DFT results

Task: estimate the harmonic transition-state theory on rev-vdW-DF2 result for the reaction TaF5* → TaF4* + F* on Si-terminated TaSi2(10-12) precovered with 15.7 F per nm² (1.53 nm² cell) (remark: this method missed its lab check on clean surfaces' barriers; the surface itself rearranges; the layer rearranges into a lower form than its reference; an adsorbed state may be short-lived; it may split as it lands; the layer has a lower arrangement that the search missed; counts from the reactant's rearranged layer; the search may have missed a lower arrangement of the layer; may include a further rebuilding of the surface; may be too fast, as any rise to the separated fragments isn't counted).
Answer: 200 °C forward rate constant, log10(k/s⁻¹) 6.2, 300 °C forward rate constant, log10(k/s⁻¹) 7.3 and 400 °C forward rate constant, log10(k/s⁻¹) 8.0

Task: estimate the r2SCAN molecular dynamics result for a recoiling B atom in BN (hexagonal BN structure, bonded to 3 N, 192-atom cell at 0 K, at r2SCAN+rVV10's lattice, kicked about 3° off [-1010], 3° from pointing at a bonded neighbour, on a line that passes 0.1 Å from the N atom 1.4 Å ahead) (remark: not checked against measurements).
Answer: stored energy E_stored of the relaxed displacement damage from a primary knock-on atom of 39.1 eV 9.31 eV and stored energy E_stored of the relaxed displacement damage from a primary knock-on atom of 42.8 eV 10.11 eV